Computed values

ZrBr₄ adsorption complex on clean Cu(111), adsorbed as the whole molecule, 1.14 per square nanometre | vdW-DF2 | min. d(Zr–Cu), adsorbate Zr to surface Cu 2.70 Å
alpha-Al₂O₃, ruthenium interstitial, M_tot = 1 μ_B at q = -1, M_tot = 0 μ_B at q = -2 | r2SCAN (remark: one charge is never the lowest (negative U); this method missed its lab check) | transition level ε(1-/2-) measured from the VBM 5.63 eV | transition level ε(1-/2-) measured down from the CBM 1.52 eV
reaction C₂H₅* + O* → C₂H₄* + OH* on the W(110) surface | harmonic transition-state theory on RPBE//rev-vdW-DF2 | log10 of the forward rate constant in site⁻¹ s⁻¹ at 200 °C and unit coverages -0.1 | log10 of the forward rate constant in site⁻¹ s⁻¹ at 300 °C and unit coverages 2.2 | log10 of the forward rate constant in site⁻¹ s⁻¹ at 400 °C and unit coverages 3.8 | common logarithm of the rate constant of the back reaction in s⁻¹ per site, at 300 °C and unit coverages 8.5
La-doped wurtzite AlN with La on 8.33% of cation sites, filling adjacent (0001) planes one after another, variable-cell relaxation to zero stress, Al₄₄La₄N₄₈ supercell, single-domain state | HSE06 (remark: not checked against measurements) | elastic stiffness constant C11 338 GPa | elastic stiffness constant C12 130 GPa | elastic stiffness constant C13 109 GPa | elastic stiffness constant C33 323 GPa | elastic stiffness constant C44 86 GPa
Cl⁻ formation from gaseous MoO₂Cl₂(OH₂) by electron-induced ion-pair dissociation, leaving MoO₂Cl(OH₂)⁺ | PBE0-D3(BJ)//ωB97X-D3(BJ) (remark: not checked against measurements) | thermochemical threshold at 0 K 7.76 eV
amorphous InGaZnO4 (cooled at 270 K/ps), In atom (bonded to 5 O; 3.46 Å from the defect) at interstitial H (charge -1; as a hydroxyl; nearest metals In at 2.7 Å, In at 2.8 Å, Ga at 3.2 Å, In at 3.5 Å and Zn at 3.5 Å) | LAK on r2SCAN geometries (remark: such values missed their lab check, which had only other elements; a learned potential made the glass; it may ionize in a larger cell; metals trap two of the electrons, and in HSE06 such forms are almost never as stable as charge +1) | C_Q(¹¹⁵In) 230 MHz
4H-SiC (#186), magnesium on the silicon site, Si_k site, net magnetic moment 1 μB when the charge is -1 and 0 μB when it is -2 | HISS (remark: such values missed their lab check) | energy released on relaxing charge state -1 from the equilibrium geometry of charge state -2 to its own 0.45 eV | dimensionless Huang–Rhys coupling constant S for the defect relaxing in charge state -1 from its charge -2 geometry 6.3 | effective phonon energy ħΩ in charge state -1, along the -1/-2 configuration coordinate 65 meV | energy released on relaxing charge state -2 from the equilibrium geometry of charge state -1 to its own 0.51 eV | dimensionless Huang–Rhys coupling constant S for the defect relaxing in charge state -2 from its charge -1 geometry 6.7 | effective phonon energy ħΩ in charge state -2, along the -1/-2 configuration coordinate 71 meV
a-Ta₂O₅ with an OH site density of 4.7 sites/nm², reaction HfCpCl3 → Hf(C5H5)Cl2* + Cl* (HfCpCl3 = trichloro(cyclopentadienyl)hafnium), 1.27 nm² supercell, gas pressure 10 Pa | transition-state theory on optB88-vdW//r2SCAN+rVV10 (remark: r2SCAN+rVV10 missed its lab check on sticking probabilities; includes a surface proton's move; one patch of a glass that a learned potential made; the saddle may be that of another motion; the slab has a lower form) | log10 of the first-order rate constant for reaction of the adsorbed species, in s⁻¹, at 250 °C 3.6
bare TiN(100) slab, reaction RuCp2 → C10H9Ru* + H* (by C-H scission, on the surface's metal atoms; RuCp2 = bis(cyclopentadienyl)ruthenium) at a full inhibitor layer of acetic acid (bound by AcOH → C2H3O2* + ½ H2; 5.6 per nm²), 1.78 nm² supercell, gas pressure 10 Pa | transition-state theory on r2SCAN+rVV10 (remark: not checked against measurements; from a constrained structure, not a true saddle; with estimated vibrations) | log10(A / s⁻¹) for the reaction from the adsorbed state at 250 °C 12.8 | log10 of the first-order rate constant for reaction of the adsorbed species, in s⁻¹, at 250 °C -33.1
amorphous InGaZnO_x (In/Ga/Zn molar ratio 5/1/3), O atom (of a hydroxyl; neighbours Zn at 2.01 Å (which has 4 O), In at 2.17 Å (5 O), In at 2.30 Å (6 O); H at 1.002 Å; 1.0 Å from the defect) at interstitial H (charge +1; as a hydroxyl; nearest metals Zn at 2.2 Å, Ga at 2.5 Å, In at 2.7 Å, In at 2.7 Å and In at 2.7 Å) | LAK with a full core hole on r2SCAN geometries (remark: such values missed their lab check; a learned potential made the glass; the structure isn't a minimum in HSE06) | change in oxygen K-edge X-ray absorption onset energy from that of the same atom without the defect 2.25 eV | ΔE_centroid (O K-edge XAS, relative to the same atom without the defect) 0.88 eV
cubic RhSi (#198) | PBEsol (remark: not checked against measurements) | G/A (ballistic) across (001) 0.0974 ×10¹⁵ S/m² | G/A (ballistic) across (110) 0.100 ×10¹⁵ S/m² | G/A (ballistic) across (111) 0.102 ×10¹⁵ S/m² | ⟨G/A⟩ in the ballistic limit, averaged over all plane normals 0.100 ×10¹⁵ S/m²
amorphous In-Zn mixed oxide with a molar In-to-Zn ratio of 5:1, O atom (bonded to 3 In and 1 Zn; 2.71 Å from the defect) at an O vacancy holding one H (charge -1; as H on metal; the missing O was bonded to 3 In; nearest metals In at 1.9 Å, In at 2.0 Å, In at 2.4 Å, In at 2.7 Å and Zn at 4.0 Å) | r2SCAN (remark: not checked against measurements; a learned potential made the glass; the structure isn't a minimum in HSE06; it may ionize in a larger cell; metals trap two of the electrons, and in HSE06 such forms are almost never as stable as charge +1; without the cell's charged background, about 0.2 eV higher per unit of positive charge; with the core hole its sign may differ) | ΔEB(O 1s, initial state) with respect to the pristine-film O average -0.03 eV | change in the atom's initial-state O 1s binding energy on introducing the defect 0.04 eV
the reaction Al(CH3)3* + RuCl2(CO)3* → Al(CH3)3Cl* + RuCl(CO)3* on Ru(0001) | RPBE//rev-vdW-DF2 (remark: this method puts whole depositions too far uphill; a bond is so stretched that an adsorbate may be little more than its pieces) | ΔEr (each adsorbed species calculated separately) -0.97 eV
clean (110) surface of RuAl, etch step CCl4(g) → CCl3 (on 1 Ru) + Cl (on 1 Ru), where the CCl3 is held only through its Cl, with no bond from its C to the surface (CCl4 breaking its C-Cl bond), in-plane supercell area: 1.00 nm2 | transition-state theory on RPBE//r2SCAN+rVV10 (remark: not checked against measurements; its electronic state is in doubt; r2SCAN+rVV10's magnetism here may be an artefact) | log10 of the first-order rate constant in s⁻¹ for reaction of the adsorbed reactant at 25 °C 11.9
Hf-site Mo in amorphous Hf₄₁Si₁₁N₄₈, mean across local environments, one per site | RPBE on r2SCAN geometries (remark: not checked against measurements; a learned potential made the glass; the electronic state varies in some hops; some hops differ from the host atom's; sites were chosen for an easy hop of the host's atom) | vacancy-hop activation energy relative to Hf self-diffusion (migration barrier difference minus binding energy) 0.20 eV
an isolated pair of neutral Cs and La atoms, lowest electronic state found | scalar-relativistic r2SCAN | E(HOMO) at a distance of 0.8 Å -4.17 eV | E(HOMO) at a distance of 0.9 Å -3.41 eV | E(HOMO) at a distance of 1 Å -2.72 eV | E(HOMO) at a distance of 1.1 Å -2.51 eV | E(HOMO) at a distance of 1.2 Å -1.86 eV | E(HOMO) at a distance of 1.3 Å -3.08 eV
RuSi (Pm-3m), 0.2 at.% excess Si | r2SCAN + dilute-defect thermodynamics (remark: this method missed its lab check on diffusion in compounds) | apparent activation energy for diffusion by the Ru vacancy mechanism at 300 °C, including vacancy formation and migration 4.24 eV | apparent activation energy for diffusion by the Si vacancy mechanism at 300 °C, including vacancy formation and migration 2.84 eV | effective activation energy for diffusion via the Ru antisite-vacancy pair at 300 °C (formation + migration) 8.31 eV | Q_eff for diffusion via divacancies at 300 °C, E_f + Em 3.82 eV
gas-phase dissociative electron attachment e⁻ + W(iPr)F5 → WF5⁻ + iPr | PBE0-D3(BJ)//ωB97X-D3(BJ) (remark: not checked against measurements) | thermochemical threshold at 0 K -0.43 eV
gas-phase protolysis MnCp2 + N2H4 → Mn(NH2NH)Cp + CpH | PBE0-D3(BJ)//ωB97X-D3(BJ) (remark: the same calculation in ωB97M-V missed its lab check on activation energies; the saddle lies below the separated products; a ground state's spin is unsure) | activation enthalpy at 298 K (from separated reactants, sextet path) 57.0 kJ/mol
the gas-phase dissociation AcOnBu⁺ (rearranged) → nBu⁺ (rearranged) + OAc, parent molecule: butyl acetate | ωB97M-V//ωB97X-D3(BJ) (remark: not checked against measurements) | D(0 K) 1.91 eV
monoclinic HfO2 (P21/c), Ta migration by the interstitial mechanism, path: the lowest for long-range travel along one line, charge +2 | PBEsol (remark: a rival form or path lies close; not checked against measurements) | activation volume for migration (positive when the barrier increases with pressure) 0.3 Å3
amorphous In-Ga-Zn oxide (In:Ga:Zn = 5:1:6), O atom (bonded to 1 In and 3 Zn at 1.97 to 2.18 Å), defect-free, quenched sample 2 | LAK on r2SCAN geometries (remark: such values missed their lab check; a learned potential made the glass) | ¹⁷O quadrupolar coupling constant C_Q 1.39 MHz
the gas-phase dissociative ionization e⁻ + tBuCl → CH3CCl(CH2)CH3 + H⁺ + 2 e⁻, parent molecule: tert-butyl chloride | CCSD(T)//ωB97X-D3(BJ) | thermochemical threshold at 0 K 17.92 eV
gaseous InH3(NMe3)⁻, doublet, in loosely held pieces, anion of: trihydrido(trimethylamine)indium | ωB97X-D3(BJ) (remark: the ion is at best metastable) | shortest In–H interatomic distance 1.783 Å | distance between In and N 4.856 Å